DFT results

When the gas-phase dissociative electron attachment e⁻ + AlH2(NHtBu) → AlH2 + NHtBu⁻ is calculated with ωB97M-V//ωB97X-D3(BJ) (remark: not checked against measurements), the thermochemical threshold energy at 0 K is 3.70 eV.
We ran DFT-r2SCAN on Cl at a vacancy trap on the Ni sublattice of Ni3Al (space group #221) (4 Ni and 4 Al around the chlorine atom) (remark: run without spin, though r2SCAN would give the crystal moments) and found that its vibrational energy ħω of Cl in the fixed host (lowest of three modes) is 27 meV, its vibrational energy ħω of Cl in the fixed host (middle of three modes) is 33 meV and its vibrational energy ħω of Cl in the fixed host (highest of three modes) is 33 meV.
We ran HSE06 ΔSCF on r2SCAN+rVV10 geometries on a C atom (bonded to H and 2 O) of intact adsorbed HCOOH on bare (101) surface of anatase TiO2 (adsorbate coverage of 0.86 per nm²) (remark: not checked against measurements; less sure, as electrons probably drifted into a level that the hole pulls down) and found that its core-level C 1s binding-energy shift (relative to C bonded to H and 2 O in gaseous HCOOH) is -0.61 eV.
When the reaction 7 CoSi(s) + Co(iPr-dad)2(g) → 4 Co2Si(s) + Si3N4(s) + 8 C(s) + 8 CH4(g) (iPr-dad: 1,4-diisopropyl-1,4-diazabutadiene) is calculated with r2SCAN+rVV10//rev-vdW-DF2 (remark: this method missed its lab check, putting depositions too far uphill), the electronic reaction energy is -11.01 eV, the reaction free energy with each gas at 1 bar (200 °C) is -15.74 eV, the reaction free energy with each gas at 1 bar (300 °C) is -16.58 eV and the reaction free energy with each gas at 1 bar (400 °C) is -17.40 eV.
When the asymmetric 22° (-1 0 -5)/(1 0 2) GB in C54-phase TiSi2 (axes labelled so that a < b < c) is calculated with LAK + Landauer transport (remark: the same calculation in r2SCAN missed its lab check on pure metals' clean boundaries), the specific resistance is 1.85 fΩ m², the mean electron reflection probability (incident from the (-1 0 -5) grain) is 50.6 %, the mean electron reflection probability (incident from the (1 0 2) grain) is 53.7 % and the Landauer conductance per area is 0.2819 ×10¹⁵ S/m².
When a substitutional vanadium impurity at the magnesium site in rock-salt MgO (defect conc. 1E20/cm³, zero charge, 3 unpaired e⁻) is calculated with PBEsol (partly with r2SCAN force constants) + T-matrix and Boltzmann transport (remark: the same calculation in r2SCAN missed its lab check; leaves out scattering by the defect's spin or reorientation), the lattice thermal conductivity at 300 K (free paths limited by boundaries to 20 nm) is 18.7 W/(m K), the lattice thermal conductivity at 300 K (free paths limited by boundaries to 100 nm) is 30.1 W/(m K) and the lattice thermal conductivity at 300 K (free paths limited by boundaries to 1000 nm) is 40.3 W/(m K).
We ran B2GP-PLYP-D3(BJ)//ωB97X-D3(BJ) on the electron-induced loss of a singly charged fluorine cation from gas-phase SiF(NH2)3 leaving neutral Si(NH2)3 and 2 free electrons (remark: not checked against measurements) and found that its thermochemical threshold energy at 0 K is 24.36 eV.
When gaseous Zr(NMe2)3 (name: tris(dimethylamido)zirconium) is calculated with r2SCAN-D4//ωB97X-D3(BJ) (remark: not checked against measurements; more diffuse functions might bind the anion more), the adiabatic electron affinity is 0.06 eV and the anion vertical detachment energy is 0.03 eV.
We ran DFT-r2SCAN on an In atom (bonded to 6 O; 3.73 Å from the defect) at an O vacancy holding one H (charge +1; as H on metal; the missing O was bonded to 1 In, 1 Ga and 2 Zn; nearest metals Zn at 1.9 Å, Zn at 1.9 Å, In at 2.3 Å, Ga at 2.9 Å and Ga at 3.6 Å) in a-In–Ga–Zn–O with cation ratio In:Ga:Zn = 1:1:2 (remark: such values missed their lab check, which had only other elements; a learned potential made the glass) and found that its quadrupole coupling C_Q of ¹¹⁵In is -251 MHz and its field-gradient asymmetry η is 0.33.
We ran r2SCAN + T-matrix and Boltzmann transport on the Fe_{B} defect in cubic BAs (q = +1, defect density 1×10²⁰ cm⁻³, without phonon-carrier scattering) (remark: this method missed its lab check on dopants that give free carriers) and found that its reduction of the lattice thermal conductivity at 300 K is 88 % and its added thermal resistivity at 300 K is 5.3 m K/kW.
We ran r2SCAN+rVV10 on a C atom (in C5H5Co; bonded to H, 2 C and Co; one of 5 alike) of reacted CoCp(CO)2 (split into C5H5Co (on Ir) and 2 × CO (on Ir)) on bare Ir(111) (coverage 0.98 per nm²) (remark: other products may be lower) and found that its bond length C-H is 1.08 Å, its shortest bond length C-C is 1.42 Å, its longest bond length C-C is 1.43 Å, its bond length C-Co is 2.05 Å and its height above the adsorbate-free surface's top heavy atom is 3.5 Å.
We ran scalar-relativistic PBE0 on a two-atom system of uncharged Sr and I in free space (lowest electronic state found, relative to the separated-atom limit) (remark: not checked against measurements) and found that its interaction energy (0.8 Å apart) is 613.1 eV, its interaction energy (0.9 Å apart) is 390.2 eV, its interaction energy (1 Å apart) is 260.3 eV, its interaction energy (1.1 Å apart) is 179.3 eV, its interaction energy (1.2 Å apart) is 125.0 eV and its interaction energy (1.3 Å apart) is 87.95 eV.